Simulation summary

Compound  Space group  Case  Method  Remark  Result
In₂Ti₂O₇  C2/m, No. 12  (110) surface plane, 10.4 Å film  MACE-MPA-0 (machine-learned potential)  -  E_surf 0.88 J m-2
MnN  I4/m, No. 87  (110) surface plane, 5.3 Å film  r2SCAN meta-GGA  -  E_surf 0.92 J m-2
HgPtCl₆  C2/m, No. 12  two-dimensional (2D) nanosheet, 1 layer  r2SCAN+D3(BJ)  -  ΔHf -0.62 eV atom⁻¹
Ta₂Nb₂C₃  R3̄m, No. 166  (101̄1) surface plane, 10.7 Å film  DFT (PBEsol)  doubtful: the cells may differ in a second way, such as a distortion that only some of them made, so their differences needn't come from the stated change  work function Φ 4.47 eV
Co5Ga  C2/m  -  DFT (PBEsol)  -  calculated Eg 0.00 eV
InGaSe3  Cmc21  sheet, 2 layers  r2SCAN+D3(BJ)  -  cleavage energy 0.29 J m-2
Sr2CuO3  Immm  C substituting for O (next to 1 Cu), 1 in 15  r2SCAN meta-GGA  -  density of electronic states g(E) within roughly 0.4 eV on either side of the Fermi level 0.245 states/eV per atom
ThSi2-type YSi2  I41/amd  Sc substituting for Y, 1 in 10  DFT-LDA  -  density of electronic states g(E) within roughly 0.4 eV on either side of the Fermi level 0.432 states/eV per atom
Ga4Al2P3Sb3  Cm  Si substituting for Al (next to 4 Sb), 25% Si  HSE06 hybrid DFT  -  calculated maximum bandgap in the neighbourhood of the Fermi energy 1.193 eV; calculated energy gap between occupied and unoccupied states 0.000 eV
BaMnAs2O8  C2/m  -  HSE06 hybrid DFT  not the ground state  lattice parameter along the a axis 8.185 Å; b 5.324 Å; c 7.790 Å
TaWMo2Se8  Imm2  Nb substituting for Mo, 1 in 4  r2SCAN+D3(BJ)  doubtful: the cells may differ in a second way, such as a distortion that only some of them made, so their differences needn't come from the stated change  density of electronic states g(E) within roughly 0.4 eV on either side of the Fermi level 0.396 states/eV per atom
TaPtTe₅  P2₁/m, No. 11  -  rVV10  -  density of electronic states g(E) within roughly 0.4 eV on either side of the Fermi level 0.311 states/eV per atom
Sc₂Pt₃Sn  P3̄m1, No. 164  lead incorporated on the tin sublattice (PbSn), 1 in 6  r2SCAN+SOC  -  density of electronic states g(E) within roughly 0.4 eV on either side of the Fermi level 0.464 states/eV per atom
ScGe₂  Cmcm, No. 63  (100) surface plane, 5.8 Å film  HISS  doubtful: it includes the strain energy of another functional's geometry  E_surf 1.62 J m-2
Cs4AgI3  Cmmm  Hg substituting for Ag, 1 in 4  DFT (PBEsol)  -  M_tot per cell 1 μB; maximum local spin moment 0.264 μB
CaPdZnGa  R3m, No. 160  -  r2SCAN meta-GGA  -  density of electronic states g(E) within roughly 0.2 eV on either side of the Fermi level 0.469 states/eV per atom; mean Fermi velocity ⟨vF⟩ 5.984 10⁵ m/s
Y4SiAs2Se  I-4m2  (100) surface, 11.5 Å film  r2SCAN+D3(BJ)  -  work function Φ 3.84 eV
Sr₂IrNiO₆  I4/m, No. 87  (100) surface plane, 5.5 Å film  DFT (PBEsol)  -  net magnetic moment μ 0.29 μB/atom
MgLaZn  P-62m  (10-10) surface, 12.7 Å film  r2SCAN+SOC  doubtful: it includes the strain energy of another functional's geometry  E_surf 1.05 J m-2
Ba8Ir4Cu3Au  R3m  -  optPBE-vdW  -  density of electronic states g(E) within roughly 0.4 eV on either side of the Fermi level 0.685 states/eV per atom
In₃Se  R3̄m, No. 166  iodine incorporated on the selenium sublattice (ISe), 1 in 7  r2SCAN-L  -  density of electronic states g(E) within roughly 0.4 eV on either side of the Fermi level 0.390 states/eV per atom
In₃Te₂  R3̄m, No. 166  (112̄0) surface plane, 8.6 Å film  HSE06 hybrid DFT  -  density of electronic states g(E) within roughly 0.2 eV on either side of the Fermi level 0.332 states/eV per atom
CoPtCuAl₅  P4mm, No. 99  (110) surface plane, 6.0 Å film  r2SCAN meta-GGA  -  mean nearest-neighbor separation 2.542 Å; z_max − z_min of the slab's atomic positions 4.437 Å; shortest interatomic distance 2.408 Å
NiCu₂  P3̄m1, No. 164  (0001) surface plane, 12.2 Å film  DFT-LDA  -  work function Φ 5.26 eV
Ta₂Ru₃Pd₃  Pmmm, No. 47  zinc incorporated on the palladium sublattice (ZnPd) (next to 2 Pd, 6 Ru and 4 Ta), 1 in 12  r2SCAN meta-GGA  -  lattice parameter along the a axis 3.912 Å; b 4.013 Å; c 7.513 Å; doped-site bond distance d_avg, averaged over the 12 nearest neighbours 2.749 Å; relative change in volume per atom -0.156 %
Ti₃NiS₆  R3̄, No. 148  (112̄0) surface plane, 5.8 Å film  DFT (PBEsol)  -  density of electronic states g(E) within roughly 0.2 eV on either side of the Fermi level 0.290 states/eV per atom
SrNiAl2  R-3m  (11-20) surface, 10.4 Å film  r2SCAN meta-GGA  doubtful  density of electronic states g(E) within roughly 0.2 eV on either side of the Fermi level 0.657 states/eV per atom
spinel MnO₂  -  (001) surface plane, 8.0 Å film  HSE06 hybrid DFT  not the ground state  ionization potential (IP) 7.44 eV
Ca2Ni  Cmcm  (001) surface, 4.0 Å film  r2SCAN meta-GGA  -  work function Φ 2.43 eV
MgCu2Se2  -  (11-20) film, about 8 Å thick (on the ordered crystal's own axes), with Te for the outermost Se  DFT-LDA  -  ionization potential (IP) 4.60 eV
InGa₂Al₅As₈  Cm, No. 8  neutral antisite indium on the gallium sublattice (InGa) (site 2 of 2), 32-atom cell  rSCAN  -  calculated maximum bandgap in the neighbourhood of the Fermi energy 1.345 eV; calculated energy gap between occupied and unoccupied states 1.345 eV
Pt9In2Bi  P4/mmm  -  mBEEF  -  density of electronic states g(E) within roughly 0.4 eV on either side of the Fermi level 0.478 states/eV per atom